DFT results

Task: estimate the ωB97M-V/SMD//B3LYP-D4 result for TS1 (AlCl2(H2O)-SbH2 + HBr, Al–Sb cleavage, AlSb cluster model, aq.) (3 further explicit waters, etchant at 1 mol/L, its parts already together, direct path with no adduct; at this point: H transfer).
Answer: Al-Sb WBO (bond to leaving group) 0.78, IAO partial charge of the central Al 0.99 e and IAO charge on the leaving Sb 0.31 e